Calculated properties

| crystal | space group | case | method | remark | axial ¹⁹⁵Pt hyperfine coupling b (A∥ = a + 2b) [MHz] |
|---|---|---|---|---|---|
| diamond cubic Si | Fd-3m | Al on Si's site next to Pt on Si's site, charge 0, spin 1/2, about C1 symmetry, nucleus: Pt with 3 Si at 2.34 to 2.35 Å and 1 Al at 2.44 Å, part of the defect, 2.35 Å from the atom with the most spin | r2SCAN on HSE06 geometries | transition-metal guests' couplings missed their lab check; the orbital term is left out, and may be large; in a test radical the isotropic part was over 25% off the all-electron value | 244 |
| β-silicon nitride | #176 | Pt interstitial defect, charge +1, spin 1/2, about Ci symmetry, nucleus: Pt with 6 N at 2.40 to 2.67 Å, part of the defect and with the most spin | PBEsol on HSE06 geometries | transition-metal guests' couplings missed their lab check; the orbital term is left out, and may be large | -266 |